Computed values

ilmenite-type zinc metatitanate [No. 148] was studied in evGW@r²SCAN, where its theoretical E$_{gap}$ equals 6.2 eV. Experiment gives it a band gap of 3.1 eV.
Within PBEsol, cubic W$_2$Rh [No. 227] is found to have a cell volume per atom of 16 Å³ per atom.
orthorhombic RbCa$_2$Cl$_5$ [No. 71] (+1.2% shear strain between [010] and [100]) was studied in PET-OMAD-S (machine-learned potential), where its total energy per atom referenced to zero strain equals 0.094 meV per atom and its stress in shear equals 0.095 GPa.
Within PBEsol, rhombohedral FrRuF$_6$ [No. 148] (remark: doubtful: two programs disagree under PBEsol) is found to have a minimum optical phonon frequency ω$_{min}$ at the Γ point (imaginary modes negative) of 37.20 cm^-1.
tetragonal IrPd [No. 123] was studied in r²SCAN+rVV10, where its density of states N(E) averaged over approximately E$_F$ ± 0.2 eV equals 1.114 states/eV per atom, its Fermi-surface average of v$_F$ equals 4.351 10⁵ m/s, its direction-averaged ω$_p$ equals 7.910 eV, its in-plane Drude plasma frequency equals 8.028 eV, its ω$_p$ ∥ c equals 7.670 eV and its directionally averaged resistivity–mean free path product equals 4.916 10⁻¹⁶ Ω m².
monoclinic Cu$_2$ZnIn$_2$Se$_5$ [No. 8] was studied in MACE-MPA-0+D3(BJ) (machine-learned potential), where its minimum optical phonon frequency ω$_{min}$ at the Γ point (imaginary modes negative) equals 36.62 cm^-1.
trigonal NbTi$_5$C$_6$ [No. 164] was studied in HSE06, where its density of states N(E) averaged over approximately E$_F$ ± 0.4 eV equals 0.158 states/eV per atom, its Voigt–Reuss–Hill shear modulus equals 212.1 GPa, its E$_{VRH}$ equals 509.8 GPa, its c$_{11}$ equals 570.1 GPa, its c$_{12}$ equals 143.5 GPa and its c$_{13}$ equals 145.8 GPa.
Within MACE-MPA-0 (machine-learned potential), monoclinic TlLiCd$_3$O$_4$ [No. 8] is found to have a cell volume per atom of 16 Å³ per atom.
hexagonal MnGa$_2$Sn$_6$ [No. 189] was studied in r2SCAN (remark: not the ground state), where its density of states N(E) averaged over approximately E$_F$ ± 0.2 eV equals 0.531 states/eV per atom and its maximum atom-resolved spin moment equals 3.709 μ_B.
rhombohedral Cd$_2$Zn$_3$S$_2$Te$_3$ [No. 160] (at 1 GPa) was studied in Stillinger-Weber (force field), where its cell volume per atom equals 26 Å³ per atom.
trigonal CaMn$_2$P$_2$ [No. 164] was studied in PBEsol+DMFT, where its long-time d-shell moment in the paramagnet (maximum over sites) equals 1.709 μ_B, its instantaneous d-shell moment (maximum over sites) equals 2.513 μ_B and its quasiparticle mass renormalization equals 3.547.
Within PBEsol, monoclinic HfTi$_4$Mn [No. 12] (-1.2% biaxial strain in the (001) plane) is found to have a minimum optical phonon frequency ω$_{min}$ at the Γ point (imaginary modes negative) of 110.1 cm^-1.